Calculations on HCO* decomposition into CO* and H* on rhodium (111) precovered with 6.0 CO nm⁻² (supercell area of 1.01 nm²) with harmonic transition-state theory on RPBE//rev-vdW-DF2 yield a log10 of the forward rate constant in s⁻¹ at 200 °C of 9.1, a log10 of the forward rate constant in s⁻¹ at 300 °C of 9.9, a log10 of the forward rate constant in s⁻¹ at 400 °C of 10.4 and a log10 of the site-normalized backward rate constant in s⁻¹ at unit coverages, 300 °C of -0.8.

With r2SCAN+rVV10, we obtain for the band of the rock of CH3 bonded to C (the 2nd highest in wavenumber of 3 such; 2 modes per cell) at the reacting site after the step N-H* + Hf(NEtMe)4 → N-Hf(NEtMe)3* + HNEtMe on β-Si3N4(0001) with surface densities of 6.0 nm⁻² for NH2 and 6.0 nm⁻² for NH (1.5 nm² surface cell) (remark: not checked against measurements; the product may have lower forms) an infrared intensity per cell for polarization perpendicular to the surface of 1.5 km/mol.

Calculations on Er-doped wurtzite GaN with Er on 16.7% of cation sites (fully relaxed Ga40Er8N48 supercell, one special quasi-random structure) with DFT-HSE06 (remark: this method missed its lab check; 4f levels left out) yield a calculated Eg (counting any defect levels) of 3.13 eV.

Calculations on gaseous Bi(OH)2 (name: dihydroxobismuth) with ωB97M-V without VV10//ωB97X-D3(BJ) yield a μ of 1.32 D.

With ωB97M-V//ωB97X-D3(BJ), we obtain for gas-phase bond cleavage in WClBr4⁻ yielding WBr4 + Cl⁻ (remark: not checked against measurements; far from the other functionals) an E_diss at 0 K of 2.67 eV.

With HSE06 on r2SCAN geometries, we obtain for an O atom (bonded to 1 In, 1 Ga and 1 Zn; 2.74 Å from the defect) at an O vacancy holding one H (charge -1; as H on metal; the missing O was bonded to 2 In and 1 Ga; nearest metals In at 1.8 Å, Ga at 2.1 Å, In at 2.4 Å, In at 3.5 Å and Ga at 3.5 Å) in amorphous InGaZnO4 (cooled at 270 K/ps) (remark: such values missed their lab check; a learned potential made the glass; it may ionize in a larger cell; metals trap two of the electrons, and in HSE06 such forms are almost never as stable as charge +1) a NQCC C_Q for ¹⁷O of 5.70 MHz.

Calculations on a Ga atom (bonded to 4 O at 1.81 to 1.89 Å) in amorphous In-Ga-Zn oxide (In:Ga:Zn = 1:1:2) (defect-free, quenched sample 5) with DFT-r2SCAN (remark: such values missed their lab check; a learned potential made the glass) yield a ⁷¹Ga QCC (C_Q) of -11.7 MHz and a quadrupolar asymmetry of 0.79.

Calculations on gaseous ReS3⁻ (singlet, anion of: rhenium trisulfide) with ωB97X-D3(BJ) yield a Hirshfeld charge on Re of 0.04 e and a Hirshfeld (stockholder) charge of each S atom of -0.35 e.

With DD-PBE0 on HSE06 geometries, we obtain for a fluorine interstitial defect complexed with a hydrogen interstitial defect (F_i–H_i) in m-hafnium(IV) oxide (charge -1, spin 1/2, about C1 symmetry, nucleus: Hf with 7 O at 2.04 to 2.25 Å, 3.52 Å from the atom with the most spin) (remark: this charge is never the stable one) an integrated spin magnetization in the atom's Voronoi volume of 0.013 electrons.

With ωB97M-V//ωB97X-D3(BJ), we obtain for the gas-phase dissociative electron attachment e⁻ + InMe(NMe2) → InMe + NMe2⁻ (remark: not checked against measurements) a 0 K thermochemical limit for the reaction of 0.56 eV.

With DFT-HSE06, we obtain for tungsten replacing yttrium (W_Y) in rhombohedral yttrium oxide fluoride (R-3m) a d_min(W–O), q = +3 of 1.79 Å, an off-centre displacement of the W atom at charge +3 of 0.27 Å, a d_min(W–O), q = +2 of 1.82 Å, an off-centre displacement of the W atom at charge +2 of 0.23 Å, a d_min(W–O), q = +1 of 1.96 Å and an off-centre displacement of the W atom at charge +1 of 0.16 Å.

With ωB97M(2)//PBE0-D3(BJ), we obtain for the gas-phase reaction AlH(CH3)Br → Al(CH3)Br + H (remark: not checked against measurements) a heat of reaction, ΔH, at 298 K of 351.1 kJ/mol.

Calculations on tBuCOOH adsorbed on amorphous SiO2 with 4.1 F per nm² (coverage 0.69 per nm², intact) with HSE06-D3//r2SCAN+rVV10 (remark: not checked against measurements; one small patch, and a learned potential made the glass; the surface is metastable, as it has a lower form) yield a ΔE_ads (negative means binding) of -0.64 eV.

Calculations on the reaction Ta(N(CH3)2)5* + H* → Ta(N(CH3)2)4* + HN(CH3)2* on Al-terminated Al3Ta(110) with rev-vdW-DF2 (remark: the saddle is only one stage's, and another may be higher; DFT didn't follow the whole path) yield a TS Ta···N distance (bond cleavage) of 2.17 Å, a nitrogen-hydrogen distance in the activated complex (bond being formed) of 1.47 Å, a TS imaginary mode frequency with a frozen slab (absolute value) of 1148 cm⁻¹, a Q_ads^TS (Bader, net) of -0.14 e and a zero-point energy correction to the forward activation energy of 0.02 eV.

With RPBE//rev-vdW-DF2, we obtain for the molybdenum (321) surface with adsorbed OH (supercell area of 1.11 nm²) an average formation energy per adsorbate at a coverage of 12.6 nm⁻², relative to gas-phase H2O and H2 of -0.83 eV and an average formation energy per adsorbate at a coverage of 14.4 nm⁻², relative to gas-phase H2O and H2 of -0.75 eV.

Calculations on Ni on Zn's site in ZnTe (F-43m) with r2SCAN+rVV10 with HSE06 band edges (remark: such peaks were too low in GaN; this method missed its lab check on levels) yield a photoluminescence peak energy for radiative recombination of a conduction-band electron with the defect in charge state 0 of 1.01 eV.